crystal	system	theory	remark	result
clean Ru(0001)	reaction [C5H7O2]* + HfCp2Cl2 → Cl* + [C5H7O2]Hf(C5H5)2Cl* (HfCp2Cl2 = dichlorobis(cyclopentadienyl)hafnium) at a full inhibitor layer of acetylacetone (enol) (bound by Hacac → C5H7O2* + ½ H2; 2.5 per nm²), less one molecule per cell,, 1.57 nm² cell, gas at 10 Pa	transition-state theory on rev-vdW-DF2//r2SCAN+rVV10	not checked against measurements; with estimated vibrations	log10 of the rate constant of the reaction from the adsorbed state in s⁻¹ (250 °C) 6.6
amorphous Si3N4 with 4.3 NH2 and 4.3 NH per nm²	reaction Mo(CO)6 → MoC6O6(NH2)* (in which the surface's Si-N bond parts, with what it took from the surface in brackets) at a full inhibitor layer of benzenethiol (bound by PhSH + NH2* → C6H5S* + NH3; 3.4 per nm²), 1.16 nm² cell, gas at 10 Pa	transition-state theory on optB88-vdW//r2SCAN+rVV10	not checked against measurements; its edge-sharing tetrahedra may be unusually reactive; one patch of a glass that a learned potential made; the slab has a lower form; with estimated vibrations	log10 of the rate constant of the reaction from the adsorbed state in s⁻¹ (250 °C) -16.4
amorphous HfO2 with 6.7 OH per nm²	reaction [C6H5N]H* + Ru(EtCp)2 → [C6H5N]Ru(EtCp)* + EtCpH (Ru(EtCp)2 = bis(ethylcyclopentadienyl)ruthenium) at a full inhibitor layer of aniline (bound by aniline + OH* → C6H6N* + H2O; 4.2 per nm²), less one molecule per cell,, 1.19 nm² cell, gas at 10 Pa	transition-state theory on optB88-vdW//r2SCAN+rVV10	not checked against measurements; one patch of a glass that a learned potential made; with estimated vibrations	log10 of the rate constant of the reaction from the adsorbed state in s⁻¹ (250 °C) -12.5
amorphous SiO2 film surface with an areal OH density of 4.1/nm²	reaction [CH3O3S]* + Hf(NMe2)4 → NMe2* + [CH3O3S]Hf(NMe2)3 (Hf(NMe2)4 = tetrakis(dimethylamido)hafnium) at a full inhibitor layer of methanesulfonic acid (bound by MeSO3H + OH* → CH3SO3* + H2O; 3.4 per nm²), less one molecule per cell,, 1.45 nm² cell, gas at 10 Pa	transition-state theory on HSE06-D3(BJ)//r2SCAN+rVV10	not checked against measurements; a higher saddle may lie on the way; an unconfirmed saddle; one patch of a glass that a learned potential made; the slab has a lower form; with estimated vibrations	log10 of the rate constant of the reaction from the adsorbed state in s⁻¹ (250 °C) 10.9
amorphous Al2O3 with 7.2 OH per nm²	reaction O-[C3H9Si]* + MoO2Cl2 → O-MoOCl2(O[C3H9Si])* at a full inhibitor layer of (diethylamino)trimethylsilane (bound by SiMe3(NEt2) + H* → SiC3H9* + C4H11N; 2.7 per nm²), 1.11 nm² cell, gas at 10 Pa	transition-state theory on rev-vdW-DF2//r2SCAN+rVV10	not checked against measurements; one patch of a glass that a learned potential made; the slab has a lower form; with estimated vibrations	log10 of the rate constant of the reaction from the adsorbed state in s⁻¹ (400 °C) 3.1
a-WO3 with 4.1 OH/nm² (W native oxide model)	reaction H2 → H* + H*, 1.46 nm² cell, gas at 10 Pa	transition-state theory on optB88-vdW//r2SCAN+rVV10	r2SCAN+rVV10 missed its lab check on barriers; one patch of a glass that a learned potential made; with estimated vibrations	log10 of the rate constant of the reaction from the adsorbed state in s⁻¹ (250 °C) -4.9
clean TiN (100) facet	reaction [C4H9S]* + Mo(NMe2)4 → NMe2* + [C4H9S]Mo(NMe2)3 (Mo(NMe2)4 = tetrakis(dimethylamido)molybdenum) at a full inhibitor layer of butanethiol (bound by BuSH → C4H9S* + ½ H2; 5.6 per nm²), 1.78 nm² cell, gas at 10 Pa	transition-state theory on optB88-vdW//r2SCAN+rVV10	not checked against measurements; from a constrained structure, not a true saddle; its electronic state is in doubt; the reference layer relaxed to a lower form; with estimated vibrations	log10 of the rate constant of the reaction from the adsorbed state in s⁻¹ (250 °C) -63.7
bare W(110)	reaction Hf(NEtMe)4 → Hf(NEtMe)3* + NEtMe* (Hf(NEtMe)4 = tetrakis(ethylmethylamido)hafnium) at a full inhibitor layer of ethanol (bound by EtOH → C2H5O* + ½ H2; 6.7 per nm²), less one molecule per cell,, 1.48 nm² cell, gas at 10 Pa	transition-state theory on optB88-vdW//r2SCAN+rVV10	not checked against measurements; a higher saddle may lie on the way; from a constrained structure, not a true saddle; the reference layer relaxed to a lower form; with estimated vibrations	log10 of the rate constant of the reaction from the adsorbed state in s⁻¹ (250 °C) -26.2
clean Co(0001)	reaction MoO2Cl2 → MoO2Cl* + Cl* at a full inhibitor layer of (dimethylamino)trimethylsilane (bound by SiMe3(NMe2) → SiC5H14N* + ½ H2; 2.0 per nm²), 1.47 nm² cell, gas at 10 Pa	transition-state theory on rev-vdW-DF2//r2SCAN+rVV10	not checked against measurements; from a constrained structure, not a true saddle; with estimated vibrations	log10 of the rate constant of the reaction from the adsorbed state in s⁻¹ (400 °C) 12.7
clean Cu(111)	reaction [C6H13S]* + Ru(EtCp)2 → EtCp* + [C6H13S]Ru(EtCp) (Ru(EtCp)2 = bis(ethylcyclopentadienyl)ruthenium) at a full inhibitor layer of hexanethiol (bound by HexSH → C6H13S* + ½ H2; 6.1 per nm²), less one molecule per cell,, 1.48 nm² cell, gas at 10 Pa	transition-state theory on rev-vdW-DF2//r2SCAN+rVV10	not checked against measurements; a lower path may exist; an inhibitor lifts off the surface, over an unknown barrier; from a constrained structure, not a true saddle; with estimated vibrations	log10 of the rate constant of the reaction from the adsorbed state in s⁻¹ (250 °C) -46.2
amorphous InGaZnO4 film surface with an areal OH density of 6.9/nm²	reaction O-H* + Hf(NMe2)4 → O-Hf(NMe2)3* + HNMe2 (Hf(NMe2)4 = tetrakis(dimethylamido)hafnium) at a full inhibitor layer of butanethiol (bound by BuSH + OH* → C4H9S* + H2O; 5.2 per nm²), 1.16 nm² cell, gas at 10 Pa	transition-state theory on rev-vdW-DF2//r2SCAN+rVV10	not checked against measurements; from a constrained structure, not a true saddle; one patch of a glass that a learned potential made; the slab has a lower form; with estimated vibrations	log10 of the rate constant of the reaction from the adsorbed state in s⁻¹ (250 °C) -42.6
amorphous TiO2 with 4.1 OH per nm²	reaction Ru(tmm)(CO)3 → Ru(tmm)(CO)2* + CO (Ru(tmm)(CO)3 = tricarbonyl(trimethylenemethane)ruthenium) at a full inhibitor layer of butylphosphonic acid (bound by BuPO3H2 + OH* → PC4H10O3* + H2O; 3.4 per nm²), 1.46 nm² cell, gas at 10 Pa	transition-state theory on rev-vdW-DF2//r2SCAN+rVV10	not checked against measurements; one patch of a glass that a learned potential made; with estimated vibrations	log10 of the rate constant of the reaction from the adsorbed state in s⁻¹ (250 °C) -10.5